{"formula": "an O vacancy in amorphous InGaZnO4 (cooled at 270 K/ps)", "case": "mean over sites", "xc": "DD-PBE0", "remark": "a learned potential made the glass; not checked against measurements; some of its traps are shallow in r2SCAN, and may ionise in a larger cell", "(+2/0) charge transition level below the conduction band minimum, after any downhill hop in each charge state [eV]": 0.27}
{"formula": "amorphous Ga₂O₃", "case": "Ga atom (bonded to 5 O; 3.86 Å from the defect) at interstitial H (charge -1; as H on metal; nearest metals Ga at 1.6 Å, Ga at 2.0 Å, Ga at 2.7 Å, Ga at 2.9 Å and Ga at 2.9 Å)", "xc": "HSE06 on r²SCAN geometries", "remark": "such values missed their lab check; a learned potential made the glass; usually not the lowest form at this charge", "⁷¹Ga quadrupolar coupling constant C_Q [MHz]": -17.5}
{"formula": "monoclinic ZrO₂", "sg": "P2₁/c, no. 14", "case": "C-for-O substitution paired with a La-for-Zr substitution, lowest-energy configuration for each charge state", "xc": "DD-r²SCAN", "remark": "not checked against measurements", "charge-state -1 relaxation volume, Fermi level pinned to the valence band edge [Å³]": 17.3, "relaxation volume at charge -1, Fermi level at the bottom of the conduction band [Å³]": 17.0, "linear strain dependence of the formation energy under in-plane biaxial tension on (001), defect charge -1, Fermi level pinned at the valence band edge [meV/%]": -291, "strain derivative of the defect formation energy under uniaxial tension along [100], charge state -1, Fermi level at the VBM [meV/%]": -71}
{"formula": "W", "sg": "Im-3m, no. 229", "case": "germanium atoms randomly occupying tungsten lattice sites, concentration of 3.0 per 100 host sites", "xc": "DFT-PBEsol", "Fermi-level DOS per atom [states/(eV atom)]": 0.44}
{"formula": "m-HfO₂", "case": "Y-for-Hf substitution paired with a Zr-for-Hf substitution, charge +1, spin 1, about C1 symmetry, nucleus: Zr with 7 O at 2.00 to 2.27 Å, part of the defect, 3.65 Å from the atom with the most spin", "xc": "PBEsol on HSE06 geometries", "remark": "the sign means little, as η is near 1", "e²qQ/h (⁹¹Zr) [MHz]": -27.0}
{"formula": "Zn_3 on a bare (110)-oriented rutile TiO₂ substrate", "case": "lowest-energy 2D structure, lying flat", "xc": "r²SCAN+rVV10", "remark": "depends on the slab's thickness; the flat form isn't level", "shortest Zn-Zn bond length in the cluster [angstrom]": 2.37, "shortest distance to a surface O atom [angstrom]": 2.04, "Σq_Bader over the cluster atoms [e]": 1.48, "Hirshfeld net spin population N↑ − N↓ of the cluster [μB]": 0.0, "cluster/support interaction energy with the isolated cluster kept at its adsorbed geometry (positive for attraction) [eV]": 3.51}
{"formula": "amorphous gallium-zinc oxide (5:1 Ga:Zn)", "case": "Ga atom (bonded to 4 O; 3.21 Å from the defect) at an O vacancy holding one H (charge +1; as H on metal; the missing O was bonded to 3 Ga; nearest metals Ga at 1.6 Å, Ga at 1.9 Å, Ga at 3.0 Å, Ga at 3.2 Å and Ga at 3.6 Å)", "xc": "DFT (r2SCAN)", "remark": "not checked against measurements; a learned potential made the glass; includes a lasting rearrangement of the glass; without the cell's charged background, about 0.2 eV higher per unit of positive charge; with the core hole its sign may differ", "initial-state ΔBE(Ga 1s) vs. the Ga mean in the defect-free film [eV]": 0.23, "initial-state gallium 1s core-electron binding energy minus that of the same atom without the defect [eV]": 0.52}
{"formula": "P63mc phase of GaN incorporating 2.7×10²¹ As atoms per cm³ in place of 6.25% of its N atoms", "case": "neutral dopants arranged periodically, fixed undoped r2SCAN cell, without spin-orbit interaction", "xc": "TASK on r²SCAN geometries", "remark": "not checked against measurements; the valence band edge is ill-defined", "theoretical lowest in-gap impurity band centre, E − E_VBM [eV]": 0.20, "theoretical bottom of the lowest impurity band in the gap, above the valence band edge [eV]": -0.11, "theoretical top of the lowest impurity band in the gap above the valence band edge [eV]": 1.23, "percent occupancy of the lowest impurity band in the forbidden gap [%]": 100, "As-projected weight of the lowest gap impurity band [%]": 26, "As-neighbor fraction of the lowest IB in the gap [%]": 20}
{"formula": "GaN in the flat-layer P6_3/mmc-type hexagonal structure (planarity imposed), with Ca on 12.5% and Sn on 12.5% of cation sites", "case": "unstressed, disorder represented by a single Ga₃₆Ca₆Sn₆N₄₈ quasirandom cell", "xc": "r²SCAN+rVV10", "ECN of Ga": 3.6, "mean bond length around Ga [angstrom]": 1.969, "ECN of Sn": 4.6, "mean bond length around Sn [angstrom]": 2.109, "ECN of Ca": 4.7, "mean bond length around Ca [angstrom]": 2.282}
{"formula": "4H-SiC", "sg": "P6₃mc, no. 186", "case": "P-for-C substitution paired with a Sc-for-Si substitution, 4H polytype, charge +1, spin 1/2, on the quasi-cubic site of C and the quasi-cubic site of Si, about Cs symmetry, nucleus: C with 3 Si at 1.83 to 1.85 Å and 1 Sc at 2.07 Å, 3.68 Å from the atom with the most spin, mean of 2 alike", "xc": "r²SCAN on HSE06 geometries", "net unpaired spin inside the atomic Voronoi polyhedron [electrons]": 0.024}
{"formula": "ZrSiO4", "sg": "I41/amd", "case": "vacancy of O, net spin 0 μB at charge +2 and 1 μB at charge +1", "xc": "hybrid DFT (HSE06)", "remark": "one charge is never the lowest (negative U)", "ΔQ in the one-dimensional configuration coordinate diagram (+2/+1) [amu^½ Å]": 6.52, "largest single-atom relaxation between charge states +2 and +1 [angstrom]": 0.85}
{"formula": "V_O with 2 added H near the a-Al₂O₃/a-SiO₂ interface", "case": "0.5 angstroms inside the SiO₂ (amorphous) from interface 1", "xc": "hybrid DFT (HSE06)", "remark": "one site in one model; this method missed its lab check", "27Al isotropic hyperfine interaction at the main spin-bearing atom, charge state -1 [MHz]": 589.4}
{"formula": "second transition state in the aqueous cleavage of the Si-H bond of Si(SiH3)3-H (a cluster model of silicon) by HF", "case": "4 further explicit waters, etchant at 1 mol/L, associative path; at this point: Si-H breaks and H transfer", "xc": "ωB97M-V/SMD//B3LYP-D4", "WBI(Si–H_leaving)": 0.33, "q_IAO(central Si) [e]": 0.45, "IAO atomic charge on the departing H atom [e]": -0.31}
{"formula": "the reaction NiCp(NO)(g) → Ni(s) + 13/4 C(s) + 1/2 CO2(g) + 1/2 N2(g) + 5/4 CH4(g)", "xc": "RPBE//rev-vdW-DF2", "remark": "this method missed its lab check, putting depositions too far uphill", "reaction energy without zero-point or thermal corrections [eV]": -3.62, "reaction free energy ΔG(T = 200 °C, p_i = 1 bar for each gas) [eV]": -4.35, "reaction free energy ΔG(T = 300 °C, p_i = 1 bar for each gas) [eV]": -4.49, "reaction free energy ΔG(T = 400 °C, p_i = 1 bar for each gas) [eV]": -4.63}
{"formula": "Ir", "sg": "Fm-3m, no. 225", "case": "cleavage along a (111) plane doped with Mo at Ir sites, 3.91 Mo atoms/nm² (1 per 4 primitive surface cells), charge-neutral supercell, cleaved between atomic layers 2.22 Å apart", "xc": "PBEsol on rescaled r²SCAN geometries", "remark": "not checked against measurements", "energy per unit cross-sectional area to cleave into two relaxed surfaces [J/m2]": 5.56}
{"formula": "elementary step HCHO* → CH₂* + O* on Mo(110) precovered with 2.3 cyclopentadienyl groups per nm²", "case": "A = 1.75 nm²", "xc": "harmonic transition-state theory on rev-vdW-DF2", "remark": "this method missed its lab check on clean surfaces' barriers", "log10 k_fwd (s⁻¹) at 200 °C": 8.9, "log10 k_fwd (s⁻¹) at 300 °C": 9.7, "log10 k_fwd (s⁻¹) at 400 °C": 10.2, "log10 of the reverse reaction rate per site in s⁻¹ at unit coverages and 300 °C": -5.5}
{"formula": "wurtzite BeO", "sg": "P63mc", "case": "Ga on Be's site, charge -1, no free-carrier scattering, 1e20 defects/cm³", "xc": "HSE06 (partly with r²SCAN force constants) + T-matrix and Boltzmann transport", "remark": "the same calculation in r2SCAN missed its lab check on dopants that give free carriers", "average phonon-defect relaxation rate 1/τ at 3 THz, mass mismatch only [ns⁻¹]": 3.6, "average phonon-defect relaxation rate 1/τ at 4 THz, mass mismatch only [ns⁻¹]": 21, "average phonon-defect relaxation rate 1/τ at 6 THz, mass mismatch only [ns⁻¹]": 380, "average phonon-defect relaxation rate 1/τ at 8 THz, mass mismatch only [ns⁻¹]": 110, "average phonon-defect relaxation rate 1/τ at 12 THz, mass mismatch only [ns⁻¹]": 51, "average phonon-defect relaxation rate 1/τ at 16 THz, mass mismatch only [ns⁻¹]": 73}
{"formula": "β-Si3N4(0001) with 6.0 NH2 and 6.0 NH per nm²", "case": "reaction N-Ta(NtBu)(NEt2)2* + N2H4 → N-Ta(NtBu)(NEt2)(NHNH2)* + HNEt2 (co-reactant's ligand exchange; following N-H* + Ta(NtBu)(NEt2)3 → N-Ta(NtBu)(NEt2)2* + HNEt2; the grafted Ta is bonded to one NH of the surface), 1.50 nm² cell", "xc": "r²SCAN+rVV10", "remark": "not checked against measurements; includes a rearrangement after desorption", "gaseous product desorption energy [eV]": -0.21}
{"formula": "zincblende BP", "sg": "F-43m, no. 216", "case": "C at an interstitial site, neutral defects, 1 × 10²⁰ cm⁻³, 300 K, RTA", "xc": "PBEsol (partly with r²SCAN force constants) + T-matrix and Boltzmann transport", "remark": "the same calculation in r2SCAN missed its lab check; from a small supercell, whose images affect the defect strongly; the force constants are rough", "frequency below which phonons carry 50% of the heat [THz]": 6.5, "phonon mean free path at 50% cumulative thermal conductivity [nm]": 67}
{"formula": "Nb-alloyed KTaO₃ perovskite with 6 Nb on the Ta sublattice per 8 formula units", "case": "one SQS supercell relaxed to zero stress, Cm symmetry", "xc": "r²SCAN+rVV10", "remark": "not checked against measurements; one mode may be slightly unstable", "mean bond distance around K [angstrom]": 2.824, "shortest K–ligand distance [angstrom]": 2.760, "ECoN(K)": 11.9, "maximum atomic displacement of K relative to its ideal position [angstrom]": 0.08, "mean bond distance around Nb [angstrom]": 1.972, "shortest Nb–ligand distance [angstrom]": 1.891}
{"formula": "CH₃N(CH₃)CH₂CH₂N(CH₂)CH₂* dissociation into CH₃N(CH₃)CH₂CH₂NCH₂* and CH₂* on the Co/Si-terminated CoSi₂(110) surface", "xc": "rev-vdW-DF2", "remark": "not checked against measurements", "ΔE_rxn (species adsorbed separately) [eV]": -0.98}
{"formula": "gaseous LuH3", "case": "name: lutetium trihydride", "xc": "G0W0@ωB97X-D3(BJ)//ωB97X-D3(BJ)", "remark": "not checked against measurements", "vertical ionization energy from occupied level 1 (counted from the HOMO, degenerate levels as one) [eV]": 9.8, "vertical ionization energy from occupied level 2 (counted from the HOMO, degenerate levels as one) [eV]": 11.3, "vertical ionization energy from occupied level 3 (counted from the HOMO, degenerate levels as one) [eV]": 17.0, "vertical ionization energy from occupied level 4 (counted from the HOMO, degenerate levels as one) [eV]": 17.2, "vertical ionization energy from occupied level 5 (counted from the HOMO, degenerate levels as one) [eV]": 36.7, "vertical ionization energy from occupied level 6 (counted from the HOMO, degenerate levels as one) [eV]": 37.6}
{"formula": "hydrolysis of the Si–H bond of SiH₂(OH)-H in water", "case": "pure water, 3 explicit water molecules added, via the associative pathway", "xc": "LC-ωPBE-D3(BJ)/SMD//B3LYP-D4", "remark": "this method missed its lab check", "reactant-complex free energy at 25 °C, referenced to the free reactants [kJ/mol]": 11.4, "G(adduct intermediate) − G(separated reactants) at 25 °C [kJ/mol]": 90.7, "G(TS2) − G(separated reactants) for the Si–H bond-breaking and H-transfer step at 25 °C [kJ/mol]": 108.6, "ΔG(separated reactants → product complex) at 25 °C [kJ/mol]": -69.7}
{"formula": "6-layer AbACaCAbABcBCaCAbA MoS₂", "case": "anion positions in capital letters, lowest atomic plane first", "xc": "DFT (LDA)", "remark": "not checked against measurements", "mean on-site electrostatic potential of layer 2 with respect to that of layer 1 (layers labeled from the bottom) [mV]": 95.0, "mean on-site electrostatic potential of layer 3 with respect to that of layer 2 (layers labeled from the bottom) [mV]": -81.5, "mean on-site electrostatic potential of layer 4 with respect to that of layer 3 (layers labeled from the bottom) [mV]": -83.0, "mean on-site electrostatic potential of layer 5 with respect to that of layer 4 (layers labeled from the bottom) [mV]": -83.2, "mean on-site electrostatic potential of layer 6 with respect to that of layer 5 (layers labeled from the bottom) [mV]": -96.8}
{"formula": "gaseous AsH(NEtMe)2⁺", "case": "doublet, cation of: bis(ethylmethylamino)arsine", "xc": "ωB97X-D3(BJ)", "zero-point energy [eV]": 6.291}
{"formula": "first intermediate in the aqueous cleavage of the Si-O bond of Si(OSiH3)2(OH)-OSiH3 (a cluster model of SiO2) by HF with H3PO4", "case": "3 further explicit waters, etchant at 1 mol/L, its parts already together, associative path; at this point: adduct", "xc": "B3LYP-D4/C-PCM", "angle between the newly formed bond and the leaving-group bond [°]": 92}
{"formula": "amorphous indium gallium zinc oxide with an atomic ratio of In:Ga:Zn = 1:1:4", "case": "Zn atom (bonded to 4 O; 3.84 Å from the defect) at an O vacancy (charge 0; the missing O was bonded to 1 In, 1 Ga and 2 Zn; nearest metals Ga at 1.6 Å, Zn at 1.7 Å, In at 2.1 Å, Zn at 2.6 Å and Ga at 3.3 Å)", "xc": "DFT (r2SCAN)", "remark": "not checked against measurements; a learned potential made the glass; with the core hole its sign may differ", "initial-state ΔBE(Zn 1s) vs. the Zn mean in the defect-free film [eV]": 0.03, "initial-state zinc 1s core-electron binding energy minus that of the same atom without the defect [eV]": 0.01}
{"formula": "single Cd atom on free-standing monolayer 1H-TaS₂ with one S of the top layer substituted by O", "xc": "r²SCAN+rVV10 on rev-vdW-DF2 geometries", "remark": "this method missed its lab check; noisy, as this method makes the sheet falsely magnetic", "E_bind at the most favourable binding site, free-atom reference, positive when bound [eV]": 0.73, "saddle-point energy for passing through, measured from the free-atom limit [eV]": 3.25, "lowest-energy-site energy with respect to an adatom on the pristine monolayer [eV]": -0.11, "energy at the top of the pass-through path measured from the adatom state on the pristine monolayer [eV]": 3.87}
{"formula": "clean Ta(110) surface", "case": "Cl atom (in Cl4Ta; bonded to Ta, and to Ta of the surface; one of 2 alike) of the adsorbed product of the step TaCl5 → TaCl4* + Cl*, adsorbed at an areal density of 0.81/nm²", "xc": "r²SCAN ΔSCF on r²SCAN+rVV10 geometries", "remark": "its lab check passed, but had no case like this; the product may have lower forms", "binding energy of the Cl 2p3/2 photoemission line (zero at the Fermi level, calibrated using one measured line) [eV]": 199.21}
{"formula": "SiH₄* + Cl* → SiH₃* + HCl* at the Si-terminated (10-12) facet of TaSi₂ with 9.2 Cl per nm² already preadsorbed", "case": "A = 1.53 nm²", "xc": "r²SCAN+rVV10//rev-vdW-DF2", "remark": "not checked against measurements; the surface itself rearranges; an adsorbed state may be short-lived; the layer rearranges into a higher form than its reference, and a lower one may exist; the layer has a lower arrangement that the search missed; may include a further rebuilding of the surface; the layer is metastable", "ΔE_rxn (species adsorbed separately) [eV]": 0.67}
{"formula": "NF₃* on bixbyite Y₂O₃(111) fluorinated with 3.1 bridging F per nm²", "case": "coverage 0.52 per nm², reacted: split into NO (with O from the surface, on O and Y) and 3 × F (on Y), 3 F-N bonds opened", "xc": "RPBE-D3//r²SCAN+rVV10", "remark": "not checked against measurements; other products may be lower", "adsorption energy of the reacted state relative to the gas-phase molecule (negative if exothermic) [eV]": -5.85}
{"formula": "gas-phase ion-pair formation e⁻ + Hf(NMe2)3(O2CH) → Hf(NMe2)2(O2CH)⁺ + NMe2⁻ + e⁻", "xc": "ωB97M-V//ωB97X-D3(BJ)", "remark": "not checked against measurements", "thermochemical threshold E_th(0 K) [eV]": 8.80}